DFT results

- clean InP(110), O atom (in OH; bonded to H, and to In of the surface) of the adsorbed product of the step H2O → OH* + H* (H2O dissociates at a bond to H), coverage 0.68 per nm²: PBEsol ΔSCF on r²SCAN+rVV10 geometries (remark: its lab check passed, but had no case like this; the product may have lower forms) O 1s binding energy (referenced to the vacuum level of the adsorbate-free surface, calibrated to one measured line) 534.68 eV